Within r2SCAN, cubic ZnIn$_5$S$_8$ (space group F-43m) is found to have an occupation n_3d per Zn atom of 10, an occupied Zn 3d band centre relative to E$_F$ of -8.50 eV, an occupation n_5s per In atom of 1.0, an occupied In 5s band centre relative to E$_F$ of -7.70 eV, an occupation n_5p per In atom of 1.5 and an occupation n_3p per S atom of 4.7.